- (101)-oriented SiO2 in the alpha-cristobalite phase with 4.9 surface F atoms per nm², etch step (*O)3SiF + Cl(g) → (*O)2SiClF + *O• (Cl• breaking the Si-O back bond, from the Si side), A_cell = 1.63 nm²: HSE06-D3(BJ)//r2SCAN+rVV10 with a CCSD(T) cluster correction (remark: not checked against measurements; without the halogen atom's spin-orbit coupling) adsorption energy ΔE_ads of the unreacted species (more negative = more strongly bound) -0.06 eV, energy change on forming the product from the separated reactants 1.36 eV
- lone Cu adatom on the Si-alloyed Co(0001) surface, with Si in 25% of top-layer sites: RPBE (remark: not checked against measurements; the added element's arrangement is assumed) adatom migration barrier for hopping in the most favorable direction 0.088 eV
- amorphous InGaZnO4 (a-InGaZnO4), O atom (bonded to 3 In and 1 Zn; 2.73 Å from the defect) at an O vacancy holding one H (charge +1; as H on metal; the missing O was bonded to 3 In and 1 Ga; nearest metals In at 2.1 Å, In at 2.2 Å, Ga at 2.3 Å, In at 2.3 Å and Ga at 3.3 Å): LAK on r2SCAN geometries (remark: such values missed their lab check; a learned potential made the glass) ¹⁷O C_Q 1.07 MHz
- polar Pca2₁ phase of Hf0.5Zr0.5O2 doped with N on 3.12% of anion sites and compensated by vacancies on 1.56% of O sites, stress-free, one Hf16Zr16O61N2 SQS, homogeneous ferroelectric reversal along the tetragonal-mediated path: LDA (remark: the same calculation in r2SCAN+rVV10 missed its lab check; real films switch at far lower fields) intrinsic coercive field from max. dE/dP along the path, forward switching 12.0 MV/cm, ideal coercive field from the steepest point of the switching energy profile, backward 8.7 MV/cm
- D022 VNi3 (I4/mmm): PBEsol + Boltzmann transport with electron-phonon scattering (remark: the same calculation in r2SCAN missed its lab check) electron-phonon resistivity at 295 K along [100] 13.9 micro-ohm cm, c-axis phonon-limited resistivity at 295 K 13.3 micro-ohm cm, phonon-limited electrical resistivity at 295 K from the direction-averaged conductivity 13.7 micro-ohm cm, electron mean free path at 295 K, ρλ/ρph 8.47 nm
- reaction Ti(NH2)CpCl2* → TiCp(NH)Cl2* + H* on N/Ti-terminated TiN(100): RPBE//rev-vdW-DF2 (remark: this method puts whole depositions too far uphill) energy of reaction with all species adsorbed separately 0.25 eV
- ferroelectric t-BaTiO3(001) (P4mm) between (001)-oriented platinum plates with no voltage across them, BaO-terminated film of 17 cation planes under -1% biaxial strain, fcc Pt electrodes coherently strained to the film, sharp interfaces, monodomain: PBEsol on r2SCAN+rVV10 geometries (remark: the same calculation in HSE06 missed its lab check) conduction-band offset from the electrode Fermi level (P away from the interface) 0.37 eV, Φn (P pointing toward the interface) 0.79 eV, hole Schottky barrier height with polarization pointing away from the interface 1.49 eV, p-type Schottky barrier with polarisation pointing towards the interface 1.07 eV
- interstitial H near the interface of pseudomorphic Si0.5Ge0.5 on Si(001), 6.8 Å into the Si from interface 1, bonded to 2 Si at charge +1, bonded to 1 Si at charge -1: HSE06 (remark: one site in one model; a metastable level; this method missed its lab check) Fermi level position above the Si0.5Ge0.5 VBM where the stable charge state changes between +1 and 0 0.41 eV, energy from the +1/0 defect transition level up to the Si0.5Ge0.5 CBM 0.33 eV, E(+1/0) − EV, with EV of Si 0.92 eV, energy from the +1/0 defect level up to the conduction band minimum of silicon 0.21 eV, Fermi level position above the Si0.5Ge0.5 VBM where the stable charge state changes between 0 and -1 0.12 eV, energy from the 0/-1 defect transition level up to the Si0.5Ge0.5 CBM 0.62 eV